DFT results

Sb_5 cluster supported on bare rutile TiO$_2$(110), energetically preferred 3D or upright adsorption geometry
functional: r2SCAN+rVV10
remark: depends on the slab's thickness
smallest Sb-Sb separation within the cluster: 2.83 angstrom
shortest bond length to surface O: 2.04 angstrom
net Bader charge of the cluster: 0.82 e
sum of the Hirshfeld spin moments of the cluster atoms: 0.0 μB
adhesion energy relative to the free cluster frozen in its supported geometry (positive = bound): 2.02 eV

Sb 6-atom cluster supported on TiN(111) with a complete F layer occupying the next layer of N sites, energetically preferred flat adsorption geometry
functional: r2SCAN+rVV10
remark: an idealized termination
smallest Sb-Sb separation within the cluster: 2.71 angstrom
shortest bond length to surface F: 3.48 angstrom
net Bader charge of the cluster: 0.12 e
sum of the Hirshfeld spin moments of the cluster atoms: 0.0 μB
adhesion energy relative to the free cluster frozen in its supported geometry (positive = bound): 0.94 eV